| Crystal | Space group | Theory | Result |
|---|---|---|---|
| orthorhombic ordered GaP0.5As0.5 | Pmc21 | MACE-MPA-0 (machine-learned potential) | G_VRH 39.52 GPa; Young's modulus (Voigt–Reuss–Hill average) 101.3 GPa; VRH Poisson's ratio 0.282; empirical-model Hv 5.967 GPa; longitudinal sound speed in the polycrystalline material 5.343 km s⁻¹; polycrystalline transverse sound velocity 2.943 km s⁻¹ |
| monoclinic LuYLa2O6 | P21/c | DFT-PBEsol | G_VRH 67.42 GPa; Young's modulus (Voigt–Reuss–Hill average) 175.8 GPa; VRH Poisson's ratio 0.304 |
| orthorhombic GaIn2Mg3 | Cmmm | SevenNet-l3i5 (machine-learned potential) | G_VRH 4.08 GPa; Young's modulus (Voigt–Reuss–Hill average) 11.85 GPa; VRH Poisson's ratio 0.452; longitudinal sound speed in the polycrystalline material 3.180 km s⁻¹; polycrystalline transverse sound velocity 0.938 km s⁻¹; θ_D from the mean sound velocity 113.2 K |
| GdY2Zn6Al6 | Fmmm | MACE-MPA-0 (machine-learned potential) | G_VRH 50.90 GPa; Young's modulus (Voigt–Reuss–Hill average) 127.2 GPa; maximum phonon frequency at Γ (simulation cell) 280.2 1/cm; mixing energy relative to YZn2Al2 and GdZn2Al2 in the I4/mmm structure 0.172 meV/atom; VRH Poisson's ratio 0.250; longitudinal sound speed in the polycrystalline material 5.386 km s⁻¹ |
| cubic ordered Ta0.25Nb0.75Co2Ga | Pm-3m | MACE-MPA-0 (machine-learned potential) | G_VRH 56.38 GPa; Young's modulus (Voigt–Reuss–Hill average) 155.4 GPa; maximum phonon frequency at Γ (simulation cell) 250.1 1/cm; mixing energy relative to TaCo2Ga and NbCo2Ga in the Fm-3m structure -0.886 meV/atom; VRH Poisson's ratio 0.378 |
| orthorhombic ordered MnNi5Al0.5Ga1.5 | Amm2 | MACE-MPA-0 (machine-learned potential) | G_VRH 56.22 GPa; Young's modulus (Voigt–Reuss–Hill average) 151.0 GPa; maximum phonon frequency at Γ (simulation cell) 335.3 1/cm; mixing energy relative to MnNi5Ga2 and MnNi5Al2 in the I4/mmm structure -0.003 meV/atom; VRH Poisson's ratio 0.343; longitudinal sound speed in the polycrystalline material 5.382 km s⁻¹ |
| trigonal CoAgK2H6 | P-3m1 | PET-OMat-S (machine-learned potential) | G_VRH 15.79 GPa; Young's modulus (Voigt–Reuss–Hill average) 39.78 GPa; stiffness matrix element C11 42.80 GPa; stiffness matrix element C12 14.21 GPa; stiffness matrix element C13 6.44 GPa; stiffness matrix element C33 130.7 GPa |
| triclinic ordered NiBr1.25Cl0.75 | P1 | rVV10 | G_VRH 9.69 GPa; Young's modulus (Voigt–Reuss–Hill average) 25.65 GPa; maximum phonon frequency at Γ (simulation cell) 340.7 1/cm; mixing energy relative to NiCl2 and NiBr2 in the P21/c structure 2.624 meV/atom; VRH Poisson's ratio 0.324 |
| FePd8CuNi | Cm | PET-OMat-S (machine-learned potential) | G_VRH 55.31 GPa; Young's modulus (Voigt–Reuss–Hill average) 146.6 GPa; maximum phonon frequency at Γ (simulation cell) 209.1 1/cm; mixing energy relative to FePd8Cu2 and FePd8Ni2 in the C2/m structure 2.978 meV/atom; VRH Poisson's ratio 0.325; longitudinal sound speed in the polycrystalline material 4.446 km s⁻¹ |
| Ba5Se4Te | Immm | MACE-MPA-0 (machine-learned potential) | G_VRH 21.94 GPa; Young's modulus (Voigt–Reuss–Hill average) 54.88 GPa; VRH Poisson's ratio 0.251; longitudinal sound speed in the polycrystalline material 3.679 km s⁻¹; polycrystalline transverse sound velocity 2.121 km s⁻¹; θ_D from the mean sound velocity 207.7 K |
| monoclinic Al3Cu2CoZrScLi | Pm | PET-OMat-S (machine-learned potential) | G_VRH 34.90 GPa; Young's modulus (Voigt–Reuss–Hill average) 93.08 GPa; maximum phonon frequency at Γ (simulation cell) 357.1 1/cm; VRH Poisson's ratio 0.334; longitudinal sound speed in the polycrystalline material 5.425 km s⁻¹; polycrystalline transverse sound velocity 2.711 km s⁻¹ |
| orthorhombic RhCoRu6Sc8 | Cmmm | PET-OMat-S (machine-learned potential) | G_VRH 48.45 GPa; Young's modulus (Voigt–Reuss–Hill average) 129.7 GPa; maximum phonon frequency at Γ (simulation cell) 298.0 1/cm; mixing energy relative to Sc4Ru3Co and Sc4Ru3Rh in the I4/mmm structure 0.372 meV/atom; VRH Poisson's ratio 0.338; longitudinal sound speed in the polycrystalline material 5.276 km s⁻¹ |
| orthorhombic Al2Ni2TaTiSi2 | Pmm2 | MACE-MPA-0 (machine-learned potential) | G_VRH 56.19 GPa; Young's modulus (Voigt–Reuss–Hill average) 149.9 GPa; maximum phonon frequency at Γ (simulation cell) 367.4 1/cm; VRH Poisson's ratio 0.334; longitudinal sound speed in the polycrystalline material 5.753 km s⁻¹; polycrystalline transverse sound velocity 2.870 km s⁻¹ |
| tetragonal AlHgCdCuSe4 | I-4 | MACE-MPA-0 (machine-learned potential) | G_VRH 17.48 GPa; Young's modulus (Voigt–Reuss–Hill average) 46.82 GPa; stiffness matrix element C11 63.86 GPa; stiffness matrix element C12 42.63 GPa; stiffness matrix element C13 41.99 GPa; stiffness matrix element C33 57.75 GPa |
| rhombohedral Ga2Rh3S2 | R-3m | PET-OMat-S (machine-learned potential) | G_VRH 69.73 GPa; Young's modulus (Voigt–Reuss–Hill average) 174.9 GPa; stiffness matrix element C11 233.6 GPa; stiffness matrix element C12 73.77 GPa; stiffness matrix element C13 67.66 GPa; stiffness matrix element C33 187.2 GPa |
| monoclinic ZnCu3Pt | C2/m | PET-MAD-S 1.6 (machine-learned potential) | G_VRH 49.65 GPa; Young's modulus (Voigt–Reuss–Hill average) 133.8 GPa; VRH Poisson's ratio 0.347; longitudinal sound speed in the polycrystalline material 4.245 km s⁻¹; polycrystalline transverse sound velocity 2.055 km s⁻¹; θ_D from the mean sound velocity 294.4 K |